DFT results

We ran HSE06 on monoclinic Pm2SeO6 (P21/c, #14) (remark: 4f levels left out) and found that its theoretical band gap is 4.83 eV.
We ran evGW0 on cubic ordered Mg0.25Zn0.75Se (P-43m, #215) and found that its theoretical band gap is 3.23 eV.
We ran DD-RSH-CAM with spin-orbit coupling on monoclinic Ca3Ga2P4 (C2/c, #15) and found that its theoretical band gap is 1.83 eV.
We ran HSE06 on dehydroxylated pyrophyllite (Al2Si4O11) and found that its theoretical band gap is 6.13 eV.